Simulation summary

## WHfN2 (Pmm2)
PET-MAD-S 1.6 (machine-learned potential) results
E − E(P-6m2 order, 25% unlike pairs): -61.87 meV/atom